First-principles data

r²SCAN-D4//ωB97X-D3(BJ) predicts that the gas-phase dissociative electron attachment e⁻ + BHEt → BH⁻ + C2H5 (remark: not checked against measurements) has a thermodynamic threshold energy at 0 K of 3.20 eV. B2GP-PLYP-D3(BJ)//ωB97X-D3(BJ) gives the gas-phase ion-pair formation e⁻ + WO → W⁺ + O⁻ + e⁻ (remark: not checked against measurements; includes a large, rough spin-orbit shift; a ground state's spin is unsure) a thermodynamic threshold energy at 0 K of 13.78 eV. ωB97M-V//ωB97X-D3(BJ) predicts that gas-phase negative ion formation via e⁻ + SO2I2 → SOI2⁻ + O (remark: not checked against measurements) has a thermodynamic threshold energy at 0 K of 1.15 eV. B2GP-PLYP-D3(BJ)//ωB97X-D3(BJ) predicts that the ionizing collision of an electron with a free SeBr4 molecule producing SeBr3 + Br⁺ + 2e (remark: not checked against measurements) has a thermodynamic threshold energy at 0 K of 12.91 eV. ωB97M-V//ωB97X-D3(BJ) gives electron-impact ion-pair formation from gas-phase PO2H giving H⁺ and PO2⁻ (remark: not checked against measurements) a thermodynamic threshold energy at 0 K of 13.44 eV. PBE0-D3(BJ)//ωB97X-D3(BJ) gives dissociative ionization of gaseous RhF(CO)3 to RhF(CO)2⁺ + CO + 2e⁻ by electron impact (remark: not checked against measurements) a thermodynamic threshold energy at 0 K of 10.73 eV. r²SCAN-D4//ωB97X-D3(BJ) gives the polar dissociation of an isolated TaCl5(CO) molecule to TaCl5⁻ and CO⁺ by electron impact (remark: not checked against measurements) a thermodynamic threshold energy at 0 K of 11.94 eV. CCSD(T)//ωB97X-D3(BJ) predicts that the gas-phase dissociative electron attachment e⁻ + AlMePh → AlPh + CH3⁻ (remark: not checked against measurements) has a thermodynamic threshold energy at 0 K of 1.79 eV. r²SCAN-D4//ωB97X-D3(BJ) gives electron-impact ion-pair formation of Pt⁺ and O⁻ from gas-phase PtO (remark: not checked against measurements; includes a large, rough spin-orbit shift) a thermodynamic threshold energy at 0 K of 12.32 eV. B2GP-PLYP-D3(BJ)//ωB97X-D3(BJ) gives the ionizing collision of an electron with a free CH2ClCH2Cl molecule producing CH2ClCHCl + H⁺ + 2e (parent molecule: 1,2-dichloroethane) (remark: this method's mean absolute error is over its lab check's limit) a thermodynamic threshold energy at 0 K of 17.61 eV. B2GP-PLYP-D3(BJ)//ωB97X-D3(BJ) predicts that the gas-phase DEA reaction (CF3)2CHOH + e⁻ → (CF3)2COH + H⁻ (parent molecule: hexafluoroisopropanol) (remark: not checked against measurements) has a thermodynamic threshold energy at 0 K of 3.48 eV. PBE0-D3(BJ)//ωB97X-D3(BJ) predicts that the gas-phase dissociative ionization e⁻ + AlHPh → AlPh + H⁺ + 2 e⁻ (remark: not checked against measurements) has a thermodynamic threshold energy at 0 K of 15.64 eV. CCSD(T)//ωB97X-D3(BJ) predicts that the ionizing collision of an electron with a free MoSCl3 molecule producing MoCl3 + S⁺ + 2e (remark: not checked against measurements; some of this molecule's thresholds have a large triples correction) has a thermodynamic threshold energy at 0 K of 14.36 eV. r²SCAN-D4//ωB97X-D3(BJ) gives the ionizing collision of an electron with a free IF6 molecule producing IF5 + F⁺ + 2e (remark: not checked against measurements) a thermodynamic threshold energy at 0 K of 18.96 eV. CCSD(T)//ωB97X-D3(BJ) gives the gas-phase dissociative ionization e⁻ + SiH3(NEtMe) → SiH2(NEtMe)⁺ + H + 2 e⁻ (remark: not checked against measurements) a thermodynamic threshold energy at 0 K of 9.95 eV. ωB97M-V//ωB97X-D3(BJ) predicts that the gas-phase dissociative electron attachment e⁻ + GaBr → Ga⁻ + Br (remark: not checked against measurements; an atom's spin-orbit lowering may be too small) has a thermodynamic threshold energy at 0 K of 3.90 eV.